Simulation summary

Al1 In1 Se3 [C2/m, No. 12] | r2SCAN+D3(BJ) | formation enthalpy -0.8 eV/atom
Hg2SeS [C2/m] | PET-OMat-S (machine-learned potential) | formation enthalpy -0.1 eV/atom
Ag2 Cd2 Cl1 I5 [Cm, No. 8] | r2SCAN | formation enthalpy -0.7 eV/atom
Cd1 Ge1 K2 O4 [I-4, No. 82] | SevenNet-l3i5 (machine-learned potential) | formation enthalpy -1.6 eV/atom
MgCrO4 [I41/amd] | HSE06 (remark: doubtful: it includes the strain energy of another functional's geometry) | formation enthalpy -1.9 eV/atom [lab value: MgCrO4 (phase not stated): formation enthalpy -321.1 kcal/mol (298 K)]
O4 Sb1 Y1 [I41/a, No. 88] | HSE06 | formation enthalpy -2.4 eV/atom
C5 Ge1 Sn2 [P3m1, No. 156] | PBEsol | formation enthalpy 1.2 eV/atom
Ge1 Ti1 W1 [I4mm, No. 107] | optB88-vdW | formation enthalpy -0.2 eV/atom
As6 Ga1 In5 [P3m1, No. 156] | PBEsol | formation enthalpy -0.2 eV/atom
strontium disulfide [Immm, No. 71] | PBEsol | formation enthalpy -1.4 eV/atom
Al1 N2 Sc1 [Pmmn, No. 59] | PBEsol | formation enthalpy -1.7 eV/atom
Hf4SiGe3 [Pm] | PET-OMat-S (machine-learned potential) | formation enthalpy -0.7 eV/atom
LaAlSe2 [Pmn21] | r2SCAN | formation enthalpy -1.5 eV/atom
Hg1 Pb1 S2 [P-3m1, No. 164] | PET-OMAD-S (machine-learned potential) | formation enthalpy -0.3 eV/atom
YTeF [P63mc] | PBEsol | formation enthalpy -2.5 eV/atom
Mo2CGe [R3m] | SevenNet-0 (machine-learned potential) | formation enthalpy -0.2 eV/atom
Mo1 Nb1 Ta2 [F-43m, No. 216] | HSE06 | formation enthalpy -0.1 eV/atom
Mg5 Ti3 [I4/mmm, No. 139] | AM05 (remark: doubtful: it includes the strain energy of another functional's geometry) | formation enthalpy 0.2 eV/atom
bismuth triselenide [P-3m1, No. 164] | optB88-vdW | formation enthalpy -0.4 eV/atom [lab value: Bi2Se3 (R-3m): formation enthalpy -140.2 kJ/mol]
As4 Ge1 Hg1 Mg1 Si1 [I-4, No. 82] | optPBE-vdW | formation enthalpy -0.1 eV/atom
Al2 B1 Ga3 P6 [Pmm2, No. 25] | r2SCAN | formation enthalpy -0.5 eV/atom
2H-AuAlO2 [P63/mmc] | rSCAN (remark: doubtful: it includes the strain energy of another functional's geometry) | formation enthalpy -2.1 eV/atom
Al1 Ca1 Cu1 [I4/mmm, No. 139] | SCAN (remark: doubtful: it includes the strain energy of another functional's geometry) | formation enthalpy -0.3 eV/atom
C2 Ge2 Sn1 Ti3 [Pmm2, No. 25] | HSE06 | formation enthalpy 0.2 eV/atom
BaLa2SnO6 [R3] | r2SCAN+D3(BJ) (remark: doubtful: it includes the strain energy of another functional's geometry) | formation enthalpy -3.0 eV/atom
Li2YBiTe4 [P2/m] | AM05 | formation enthalpy -0.9 eV/atom
Hf2CAl [R3m] | MACE-MPA-0 (machine-learned potential) | formation enthalpy -0.7 eV/atom
W2CuNi [Pmm2] | HSE06 | formation enthalpy 0.3 eV/atom
Hg4 Se4 Sn1 Te1 [R3m, No. 160] | N12 (remark: doubtful: it includes the strain energy of another functional's geometry) | formation enthalpy -0.1 eV/atom
C3 Nb1 Ru2 W3 [P3m1, No. 156] | HSE06 (remark: doubtful: it includes the strain energy of another functional's geometry) | formation enthalpy 0.1 eV/atom
Ba1 Cd2 O4 Rb2 [C2/m, No. 12] | LDA (remark: doubtful: it includes the strain energy of another functional's geometry) | formation enthalpy -1.7 eV/atom
BaCu2SiSe2Te2 [C2] | PBEsol | formation enthalpy -0.6 eV/atom